Simulation summary

[r²SCAN+U] LiCoO2 (R3m, no. 160): mass per unit volume = 4.94 g/cm3, ΔE vs. competing phases = 62 meV/atom [lab value: LiCoO2 (α-NaFeO2 type, R-3m): density = 5.1 g/cm³ (theoretical (X-ray) density)]
[optB86b-vdW] 4Hb-TaS2: mass per unit volume = 7.13 g/cm3, N(EF) = 0.54 per eV per atom [lab value: TaS2 (phase not stated): density = 6.86 g/cm³]
[r²SCAN+rVV10] ThPCl (P4/nmm, no. 129): mass per unit volume = 5.94 g/cm3, E_coh per atom = 5.50 eV/atom
[r²SCAN] KNaSn2O3 (R32, no. 155): mass per unit volume = 4.27 g/cm3, E_coh per atom = 4.00 eV/atom
[optB86b-vdW] CHAsO (P3m1, no. 156): mass per unit volume = 4.14 g/cm3, ΔE vs. competing phases = 561 meV/atom
[GGA-PBEsol] SrPd2Tl2 (I4/mmm): mass per unit volume = 9.59 g/cm3, N(EF) = 0.41 per eV per atom
[r²SCAN] Mg4Pt3 (P4/mmm, no. 123): mass per unit volume = 9.31 g/cm3, ΔE vs. competing phases = 52 meV/atom, E_coh per atom = 4.20 eV/atom, N(EF) = 0.30 per eV per atom
[r²SCAN+rVV10] Li2PdS2 (Immm, no. 71): mass per unit volume = 3.39 g/cm3, ΔE vs. competing phases = 115 meV/atom, E_coh per atom = 3.75 eV/atom
[r²SCAN] Bi6WO12 (R-3): mass per unit volume = 9.19 g/cm3, ΔE vs. competing phases = 12 meV/atom, E_coh per atom = 4.47 eV/atom
[r²SCAN+rVV10] K2InGaTe4 (I-42m): mass per unit volume = 4.90 g/cm3, E_coh per atom = 3.05 eV/atom
[GGA-PBE] CsBiSn2O6 (P4/mmm, no. 123): mass per unit volume = 6.10 g/cm3, ΔE vs. competing phases = 151 meV/atom, E_coh per atom = 4.18 eV/atom
[r²SCAN] K3Ba3AsP2 (P-62m): mass per unit volume = 3.66 g/cm3, ΔE vs. competing phases = 66 meV/atom, E_coh per atom = 2.89 eV/atom
[r²SCAN+rVV10] Cs3H2(SH) (Pmm2): mass per unit volume = 3.63 g/cm3, ΔE vs. competing phases = 80 meV/atom, E_coh per atom = 2.33 eV/atom
[r²SCAN+rVV10] NaSH (Imm2, no. 44): mass per unit volume = 1.83 g/cm3, ΔE vs. competing phases = 26 meV/atom, E_coh per atom = 2.98 eV/atom [lab value: NaSH (R-3m): density = 1.79 g/cm³ (given as specific gravity)]
[r²SCAN+rVV10] PbTa2O6 (P-31m, no. 162): mass per unit volume = 8.57 g/cm3, ΔE vs. competing phases = 44 meV/atom, E_coh per atom = 6.86 eV/atom
[r²SCAN] ZrBe2H2 (P-3m1): mass per unit volume = 4.40 g/cm3, N(EF) = 0.031 per eV per atom
[optB86b-vdW] BiTe3 (R-3m, no. 166): mass per unit volume = 7.23 g/cm3, ΔE vs. competing phases = 23 meV/atom
[r²SCAN] HfOF2 (P3121): mass per unit volume = 5.79 g/cm3, ΔE vs. competing phases = 49 meV/atom, E_coh per atom = 6.66 eV/atom
[r²SCAN] rhombohedral BiAlO3: mass per unit volume = 8.47 g/cm3, ΔE vs. competing phases = 53 meV/atom, E_coh per atom = 5.14 eV/atom [lab value: density = 8.201 g/cm³ (perovskite, from unit-cell volume)]
[r²SCAN+rVV10] Cs2HfTe3 (Cmcm, no. 63): mass per unit volume = 4.47 g/cm3, E_coh per atom = 3.72 eV/atom
[r²SCAN+D4] Zn2SeCl2 (I-4m2, no. 119): mass per unit volume = 3.97 g/cm3, ΔE vs. competing phases = 19 meV/atom
[r²SCAN+rVV10] Hg2AsCl (Pmma): mass per unit volume = 7.35 g/cm3, E_coh per atom = 1.81 eV/atom
[r²SCAN] hexagonal perovskite Ba5Ta4O15: mass per unit volume = 7.94 g/cm3, ΔE vs. competing phases = -41 meV/atom, E_coh per atom = 6.84 eV/atom
[GGA-PBEsol] LiMg2HgCd2 (Pmma, no. 51): mass per unit volume = 6.78 g/cm3, N(EF) = 0.29 per eV per atom
[r²SCAN+rVV10] Cs2SiAs2 (Ibam, no. 72): mass per unit volume = 4.22 g/cm3, ΔE vs. competing phases = -95 meV/atom, E_coh per atom = 3.12 eV/atom
[r²SCAN] TbAl3(BO3)4 (R32, no. 155): mass per unit volume = 4.38 g/cm3, ΔE vs. competing phases = -12 meV/atom
[r²SCAN] Al2VO4(PO4) (Amm2, no. 38): mass per unit volume = 3.57 g/cm3, ΔE vs. competing phases = 62 meV/atom, E_coh per atom = 5.96 eV/atom
[r²SCAN+rVV10] K2HF (P4/mmm, no. 123): mass per unit volume = 2.07 g/cm3, E_coh per atom = 2.89 eV/atom
[r²SCAN] CsAl3O5 (C2/c, no. 15): mass per unit volume = 3.30 g/cm3, ΔE vs. competing phases = 93 meV/atom, E_coh per atom = 5.83 eV/atom
[r²SCAN] YCd2In (Fm-3m, no. 225): mass per unit volume = 7.55 g/cm3, ΔE vs. competing phases = 158 meV/atom, E_coh per atom = 2.43 eV/atom, N(EF) = 0.25 per eV per atom
[r²SCAN] half-Heusler LuPtSb: mass per unit volume = 11.93 g/cm3, ΔE vs. competing phases = -217 meV/atom, E_coh per atom = 5.50 eV/atom
[r²SCAN] Na3Sm2Tl4 (P-3m1, no. 164): mass per unit volume = 7.85 g/cm3, ΔE vs. competing phases = 49 meV/atom, N(EF) = 0.45 per eV per atom